crystal  symmetry  method  remark  HSE06 hole effective mass along the heaviest direction [m0]
Cd₅STe₄  P3m1  HSE06 hybrid DFT  or more  50